DFT results

## monoclinic ZrNb$_{2}$Te$_{6}$ (#12), ultrathin sheet, 2L
r²SCAN+D3(BJ) results
E$_{vac}$ − E$_{F}$: 4.89 eV

## cubic K$_{3}$CrH$_{6}$ (110) surface (#225), slab thickness = 5.9 Å
r²SCAN+rVV10 results
IP: 3.68 eV

## trigonal AgMnSe$_{2}$ (11$\bar{2}$0) surface (#164), slab thickness = 3.8 Å
DFT (r2SCAN) results
net spin moment: 1.00 μ_B/atom

## orthorhombic In$_{3}$AlN$_{2}$P$_{2}$ (#25)
BEEF-vdW results
N(E) within ~0.4 eV of E$_{F}$: 0.088 states/eV per atom